First-principles data

r2SCAN+rVV10 predicts that NaYPuBr6 in P-31c has a closest Y–Br contact distance of 2.80 Å, a closest Na–Br contact distance of 2.96 Å and a closest Pu–Br contact distance of 2.98 Å.

r²SCAN predicts that YAg6Ga2 in P4/mmm has a perceptual lightness L* of 87, a CIELAB a* (+ red, − green) of -1, a colour coordinate b* of 14 and a C* (CIELAB color) of 14.

r²SCAN gives Sr3LaB24 in Cmmm a stiffness matrix element C44 of 219 GPa, a stiffness matrix element C55 of 85.3 GPa and a stiffness matrix element C66 of 84.8 GPa.

r²SCAN predicts that Ce3Si2S8Cl in C2/c has a main component Vzz of the EFG tensor at Si of -0.88 ×10²¹ V/m², an EFG asymmetry (Si) of 0.11, a main component Vzz of the EFG tensor at Cl of -5.49 ×10²¹ V/m², an EFG asymmetry (Cl) of 0.10, a magnitude of e²qQ/h at the Cl site of 10.8 MHz and a highest nuclear quadrupole resonance frequency of chlorine of 5.43 MHz.